Computed values

AlN(10-10) with a single NH2 on each outermost Al and a single H on each outermost N, recoil ejection of Al(NH2) from the surface, T = 0 K, supercell area 0.93 nm², outward normal recoil of the whole Al(NH2) species, with its Al atom 2.49 Å deeper than the topmost atom and 3 Al–N bonds to the surface by r²SCAN (remark: not checked against measurements) → energy required to fully detach neutral Al(NH2) without re-optimisation of either fragment 9.64 eV
surface formed when 7.8 F atoms per nm² are added to clean Ge(100) with p(2×2) dimer buckling, recoil ejection of F from the surface, momentum imparted along the outward normal to the topmost atom, F, held to the surface by 1 F-Ge bond, 1.28 nm² surface cell at 0 K by RPBE on r2SCAN geometries (remark: the same calculation in r2SCAN missed its lab check on differences between elements' cohesive energies) → rigid dissociation energy for loss of neutral F (no atoms relaxed) 4.68 eV